At the r²SCAN-D4/SMD//B3LYP-D4 level, the aqueous cleavage of the Si-Si bond of SiH(OH)2-SiH3 (a cluster model of silicon) by water (helped by H3PO4) (3 further explicit waters, etchant at 1 mol/L, direct path with no adduct) (remark: this method missed its lab check; the change with temperature is unreliable) shows a log10 of the Eyring rate per bond in s⁻¹ (80 °C, 1 mol/L of etchant) of -2.7 and a log10 of the Eyring rate per bond in s⁻¹ (160 °C, 1 mol/L of etchant) of -1.7. According to PBE0-D3(BJ)/SMD//B3LYP-D4, the aqueous silicon oxynitride etch step in which water breaks the Si-N bond of the model cluster Si(OSiH₃)₃-NHSiH₃ with the help of NH₃ (extra explicit waters: 3, etchant: 1 M, mechanism: associative) (remark: this method missed its lab check; the change with temperature is unreliable; ωB97M-V's Si-N barriers are far below those from measured etch rates) has a log10 of the Eyring rate per bond in s⁻¹ (80 °C, 1 mol/L of etchant) of 2.8. At the ωB97M-V/C-PCM//B3LYP-D4 level, the aqueous cleavage of the In-O bond of In(OH)2(H2O)-OZn(OH)(H2O)2 (a cluster model of an oxide of In, Ga, Zn or Sn, such as IGZO or ITO) by H3PO4 (3 further explicit waters, etchant at 1 mol/L, a path on which the metal first binds the new group) (remark: this method missed its lab check; the change with temperature is unreliable; the metal has fewer neighbors than in many solids, so may react far more easily than its film; the metal may hold too few waters; ωB97M-V's barriers on metals are below measured ones; forms with a further bridge, which can be much lower, were left out) shows a log10 of the Eyring rate per bond in s⁻¹ (80 °C, 1 mol/L of etchant) of 6.0 and a log10 of the Eyring rate per bond in s⁻¹ (160 °C, 1 mol/L of etchant) of 7.0. At the r²SCAN-D4/SMD//B3LYP-D4 level, the aqueous oxidation of the Si-Si bond of Si(OH)3-Si(SiH3)2GeH3 (a cluster model of SiGe) by HO2⁻ (3 further explicit waters, etchant at 1 mol/L, multistep oxidation) (remark: this method missed its lab check; the change with temperature is unreliable) shows a log10 of the Eyring rate per bond in s⁻¹ (80 °C, 1 mol/L of etchant) of 6.5. According to DLPNO-CCSD(T)/CBS//B3LYP-D4 plus ωB97M-V/SMD solvation, Si-N bond breaking by 2 HF (aqueous, Si3N4 cluster model Si(NH₂)(OH)₂-NH₂) (reactants plus 3 explicit H2O, preformed etchant complex conc. 1 M, associative mechanism) (remark: this method missed its lab check; the change with temperature is unreliable; ωB97M-V's Si-N barriers are far below those from measured etch rates) has a log10 of the Eyring rate per bond in s⁻¹ (80 °C, 1 mol/L of preassociated etchant) of 7.0. At the LC-ωPBE-D3(BJ)/SMD//B3LYP-D4 level, the Si–N bond-breaking reaction between H₃PO₄ and Si(NH₂)₂(OH)-NHSiH₃ (silicon nitride in the cluster approximation) under aqueous conditions (extra explicit waters: 3, etchant: 1 M, mechanism: associative) (remark: this method missed its lab check; the change with temperature is unreliable; probably overstates the barrier, as another protonated group would leave first; ωB97M-V's Si-N barriers are far below those from measured etch rates) shows a log10 of the Eyring rate per bond in s⁻¹ (80 °C, 1 mol/L of etchant) of 5.3. At the LC-ωPBE-D3(BJ)/SMD//B3LYP-D4 level, oxidation by aqueous peracetic acid (PAA) of the Si-H bond in silicon modeled as a Si(SiH₃)(OH)₂-H cluster (3 extra explicit H2O, [etchant] = 1 M, multistep oxidation pathway) (remark: this method missed its lab check) shows a log10 of the Eyring rate per bond in s⁻¹ (25 °C, 1 mol/L of etchant) of -7.6. According to r²SCAN-D4/SMD//B3LYP-D4, the wet-etch step in which aqueous H₂F₃⁻ breaks the Si-O bond of Si(OH)₂-O in a Si(OH)₂O(SiH₂O)₂ ring model of strained SiO₂ (extra explicit waters: 3, etchant: 1 M, mechanism: associative) (remark: this method missed its lab check; the change with temperature is unreliable) has a log10 of the Eyring rate per bond in s⁻¹ (80 °C, 1 mol/L of etchant) of 5.2. At the ωB97M-V/C-PCM//B3LYP-D4 level, the aqueous cleavage of the Si-H bond of SiH(NH2)2-H (a cluster model of hydrogen-rich nitride or polysilazane) by F⁻ (extra explicit waters: 3, etchant: 1 M, mechanism: associative) (remark: this method missed its lab check; the change with temperature is unreliable) shows a log10 of the Eyring rate per bond in s⁻¹ (80 °C, 1 mol/L of etchant) of -1.0. According to PBE0-D3(BJ)/SMD//B3LYP-D4, H₃PO₄ attack on a Si(OH)₃-OSi(OH)₃ cluster representing SiO₂ with Si–O bond rupture in aqueous medium (extra explicit waters: 6, etchant: 1 M, mechanism: associative) (remark: this method missed its lab check; the change with temperature is unreliable) has a log10 of the Eyring rate per bond in s⁻¹ (80 °C, 1 mol/L of etchant) of 1.9 and a log10 of the Eyring rate per bond in s⁻¹ (160 °C, 1 mol/L of etchant) of 1.6. According to LC-ωPBE-D3(BJ)/SMD//B3LYP-D4, the aqueous cleavage of the Si-Si bond of SiH(OSiH3)2-SiH3 (a cluster model of silicon's native oxide) by HF2⁻ with NH4⁺ (reactants plus 3 explicit H2O, preformed etchant complex conc. 1 M, associative mechanism) (remark: this method missed its lab check; the change with temperature is unreliable; B3LYP-D4 and ωB97M-V disagree, so the saddle may be misplaced) has a log10 of the Eyring rate per bond in s⁻¹ (80 °C, 1 mol/L of preassociated etchant) of -1.7.